crystal; method; shortest bond from adsorbate Hf to surface Si [Å]; shortest bond from adsorbate Hf to surface Hf [Å]; shortest bond from adsorbate C to surface Hf [Å]; shortest bond from adsorbate H to surface Hf [Å]; longest Hf-C bond length within the adsorbate [Å]; longest C-C bond length within the adsorbate [Å]
Hf(MeCp)2(CH3) adsorbed on Si-terminated HfSi(210) (axes b < c < a); rev-vdW-DF2; 2.68; 3.29; 2.45; 2.17; 2.83; 1.50